- SnHgTl2Te4 (I-42m, #121), free holes: r2SCAN+SOC (remark: The undoped crystal's own electrons and holes change the coefficient by 10 μV/K or more up to 10¹⁸ per cm³ at 300 K, up to 10¹⁹ at 600 K and up to 10²⁰ at 900 K, and the second set's often at heavier doping and lower temperature too. Those values, of which some even have their sign reversed, hang on the gap, and on giving electrons and holes the same relaxation time. r2SCAN usually makes a gap too narrow. HSE06 gives these bands a gap of 0.38 eV) thermoelectric power (TEP) at 600 K with doping of 1e+18 per cubic centimetre -132 uV/K, thermoelectric power (TEP) at 600 K with doping of 1e+19 per cubic centimetre 95 uV/K, thermoelectric power (TEP) at 600 K with doping of 1e+20 per cubic centimetre 127 uV/K, thermoelectric power (TEP) at 600 K with doping of 1e+21 per cubic centimetre 67 uV/K